Task: estimate the DFT (r2SCAN) result for interstitial H in a non-crystalline In-Ga-Zn mixed oxide (In:Ga:Zn = 1:3:6 by moles of metal) (charge -1, with H bonded to Ga at 1.71 Å, Zn at 1.77 Å, and 2.35 Å from the nearest O) (remark: a learned potential made the glass; this method's wavenumbers just missed their lab check).
Answer: highest harmonic wavenumber of H 1568 cm-1 and Bader charge of H -0.50 e

Q: What does ωB97X-D3(BJ) give for gaseous As(NMe2)⁻ (doublet, anion of: (dimethylamido)arsenic)?
A: The Hirshfeld charge on the As atom is -0.60 e, the Hirshfeld charge on the dimethylamido ligand is -0.40 e, the Hirshfeld spin population on the As atom is 0.83 and the Hirshfeld spin population on the dimethylamido ligand is 0.17.